| crystal | space group | functional | remark | energy of mixing from RbInS2 and RbInSe2 in the R-3m structure [meV/atom] |
|---|---|---|---|---|
| monoclinic RbInSeS | P2/m | MN15 | doubtful: it includes the strain energy of another functional's geometry | 15.90 |